## reaction iPr-amd* → CH3CH(CH3)NC(CH3)NC(CH3)CH3* + H* on Al-terminated NiAl(100), iPr-amd: N,N'-diisopropylacetamidinate
r2SCAN+rVV10//rev-vdW-DF2 results
remark: the same calculation in rev-vdW-DF2 missed its lab check
activation barrier from the adsorbed reactant: 0.64 eV

## galena (PbS) (Fm-3m), Bi on Pb's site
HSE06 results
distance from the Bi atom to its nearest neighbour, S (charge +1): 2.82 Å
displacement of the Bi atom from the lattice site (charge +1): 0.01 Å

## O2* dissociation to 2 O* on acac/Ir(111) at 3.1 acac/nm², 1.61 nm² cell, acac: acetylacetonate
harmonic transition-state theory on RPBE//rev-vdW-DF2 results
remark: the layer rearranges into a lower form than its reference; the layer has a lower arrangement that the search missed; counts from the reactant's rearranged layer; the search may have missed a lower arrangement of the layer
log10 of the backward rate constant in s⁻¹ (300 °C, per site at unit coverages): -6.4

## polar orthorhombic (Pca21) Hf0.5Zr0.5O2 with Sr on 3.12% of the cation sites and W on 3.12% of the cation sites, stress-free, one quasi-random Hf15Zr15SrWO64 cell
HSE06 results
remark: not checked against measurements
theoretical band gap (counting any defect levels): 4.10 eV

## amorphous In-Ga-Zn-O (In:Ga:Zn = 2:1:3), Zn atom (bonded to 4 O; 3.75 Å from the defect) at an O vacancy holding two H (charge +2; as one H on metal and a hydroxyl; the missing O was bonded to 2 In and 2 Zn; nearest metals In at 2.1 Å, In at 2.2 Å, Zn at 2.6 Å, Zn at 3.1 Å and Zn at 3.2 Å)
r2SCAN results
remark: such values missed their lab check; a learned potential made the glass
quadrupole coupling C_Q of ⁶⁷Zn: -27.1 MHz
field-gradient asymmetry η: 0.12

## monoclinic gallium oxide, Be_Ga–H_i center, charge +1, spin 1/2, on the Ga site with 4 O at a mean 1.84 Å, about C1 symmetry, nucleus: Ga with 6 O at 1.91 to 2.11 Å, 2.11 Å from the atom with the most spin
r2SCAN on HSE06 geometries results
quadrupole coupling eQVzz/h of ⁶⁹Ga: 13.8 MHz
net spin on the atom (in its Voronoi cell): -0.006 electrons

## monoclinic hafnium oxide (P21/c), Sn_Hf–O_i center, charge -1, spin 1/2, about C1 symmetry, nucleus: O with 2 O at 2.04 to 2.31 Å and 3 Hf at 2.10 to 2.34 Å, part of the defect and with the most spin
HSE06 results
remark: this charge is never the stable one
isotropic ¹⁷O hyperfine coupling a: -55.5 MHz
axial ¹⁷O hyperfine coupling b (A∥ = a + 2b): -97.5 MHz
quadrupole coupling eQVzz/h of ¹⁷O: -8.83 MHz
field-gradient asymmetry η: 0.26
net spin on the atom (in its Voronoi cell): 0.600 electrons
net s spin on the atom (in its PAW sphere): 0.011 electrons

## amorphous In-Ga-Zn-O (In:Ga:Zn = 1:3:6), O atom (neighbours Zn at 1.93 Å (which has 4 O), Zn at 2.03 Å (3 O), Zn at 2.03 Å (4 O), Zn at 2.08 Å (5 O); 3.26 Å from the defect) at an O vacancy holding one H (charge -1; as H on metal; the missing O was bonded to 1 In, 1 Ga and 2 Zn; nearest metals Zn at 1.6 Å, Zn at 1.8 Å, Ga at 2.2 Å, In at 2.3 Å and Zn at 2.6 Å)
HSE06 on r2SCAN geometries results
remark: such values missed their lab check; a learned potential made the glass; it may ionize in a larger cell; metals trap two of the electrons, and in HSE06 such forms are almost never as stable as charge +1
quadrupole coupling C_Q of ¹⁷O: 3.18 MHz
field-gradient asymmetry η: 0.57

## N2 adsorbate on Rh(111) precovered with ethylcyclopentadienyl at an areal density of 1.9 nm⁻², 1.57 nm² cell
rev-vdW-DF2 results
shortest bond from adsorbate N to surface Rh: 1.90 Å
N-N bond length within the adsorbate: 1.13 Å

## amorphous In-Zn oxide (In:Zn = 1:3), O atom (bonded to 3 In and 1 Zn; 3.76 Å from the defect) at an O vacancy holding one H (charge -1; as H on metal; the missing O was bonded to 1 In and 3 Zn; nearest metals Zn at 1.3 Å, In at 2.0 Å, Zn at 2.1 Å, Zn at 2.3 Å and Zn at 3.1 Å)
LAK on r2SCAN geometries results
remark: such values missed their lab check; a learned potential made the glass; it may ionize in a larger cell; metals trap two of the electrons, and in HSE06 such forms are almost never as stable as charge +1
quadrupole coupling C_Q of ¹⁷O: 1.65 MHz

## hydrogen interstitial (H_i) in the vicinity of the monolayer WSe2/a-Al2O3 interface, 0.4 Å into the monolayer WSe2 from interface 2, bonded to 1 O at charge +1, bonded to 1 Al at charge -1
r2SCAN+rVV10 results
remark: one site in one model; one charge is only metastable; includes a wider rearrangement of the stack; not converged with the cell's size; a charge may be bound only by the small cell; the same calculation in HSE06 missed its lab check
transition level above valence band of monolayer WSe2 (0/-1): -0.06 eV

## a single Ru adatom on bare anatase TiO2(101)
PBEsol results
remark: the same calculation in r2SCAN+rVV10 missed its lab check on barriers; it lies within the top layers, so is no ordinary adatom; assumes that the spin changes freely along the path
hopping diffusion barrier in the easiest direction: 1.735 eV
hopping diffusion barrier in the second easiest direction: 2.290 eV